Computed values

transition-state theory on rev-vdW-DF2//r2SCAN+rVV10 predicts that MoCl5 adsorbed on a full inhibitor layer of 2,2,6,6-tetramethyl-3,5-heptanedione (enol) (bound by Hthd + OH* → C11H19O2* + H2O; 1.4 per nm²), less one molecule per cell, on OH-terminated amorphous SiO2 (4.1 OH nm⁻²) (1.45 nm² cell) (remark: not checked against measurements; one patch of a glass that a learned potential made; the slab has a lower form; with estimated vibrations) has a molecular desorption activation energy from the local Arrhenius slope at 400 °C of 1.03 eV, a log10 of the rate constant for non-dissociative desorption in s⁻¹ at 250 °C of 7.6, a log10 of the rate constant for non-dissociative desorption in s⁻¹ at 400 °C of 9.8 and a log10 of the rate constant for non-dissociative desorption in s⁻¹ at 550 °C of 11.2.